compound	space group	functional	result
Hf2AgIn	P4/mmm	r2SCAN	cell volume per atom 20.3 Å³ per atom
orthorhombic InNaBr4	P212121, orthorhombic	HSE06	computed minimum direct band gap 3.93 eV; computed band gap including spin-orbit coupling 3.79 eV; computed direct band gap with SOC 3.79 eV